DFT results

Calculations on CuRh8 [I4/mmm, no. 139] with r2SCAN+SOC (remark: doubtful: it includes the strain energy of another functional's geometry) yield a formation energy of 0.05 eV per atom.

Calculations on ordered Zr0.5Ti0.5Zn2Al5 [P-1, no. 2] with r2SCAN yield a formation energy of -0.17 eV per atom.

Calculations on Al3NiLuLa2Ge2 [Amm2, no. 38] with r2SCAN yield a formation energy of -0.74 eV per atom.

Calculations on ordered Zn0.375Hg0.625Se0.5Te0.5 [Cm, no. 8] with PBEsol+D3(BJ) (remark: doubtful: it includes the strain energy of another functional's geometry) yield a formation energy of -0.12 eV per atom.